DFT results

An iron atom occupying a rhodium lattice site (11-fold site) in Rh5 Si1 Zr1 [No. 123] (1 in 20) was studied in DFT-PBEsol, where its N(E) within ~0.4 eV of EF equals 0.869 states/eV per atom, its degree of spin polarisation around EF equals -4.46 %, its net spin magnetic moment per cell equals 3.081 μB and its max. atomic spin moment ms equals 2.674 μB. A neutral missing gallium atom in C1 Ga2 Mn2 Y1 [No. 123] (24-atom cell, from the pure elements) was studied in PET-OMat-S (machine-learned potential), where its E_f equals 1.56 eV.